Computed values

- CaBi₂ZrO₆ in R-3: optB88-vdW volume 15.3 Å³ per atom
- P₄Se₃O₄ in Amm2: WC computed band gap 0.00 eV